Computed values

Crystal  Case  Method  Remark  IR intensity per cell with the field normal to the surface [km/mol]
TMS-functionalized SiO2(101) (α-cristobalite, 2.4 OTMS and 2.4 OH per nm²)  band of the antisymmetric C-H stretch of CH3 bonded to Si (5 modes per cell) at the reacting site after the step O-H* + HfCl4 → O-HfCl3* + HCl, 1.6 nm² cell  rev-vdW-DF2  not checked against measurements; one of several forms of this termination; the product may have lower forms  1.5